First-principles data

compound; symmetry; theory; direction-averaged hole mass [m₀]
Cr₅CsSe₈; C2/m; r²SCAN, averaged at 300 K; 1.56
AlCmO3; R-3c; r²SCAN, averaged at 300 K; 2.06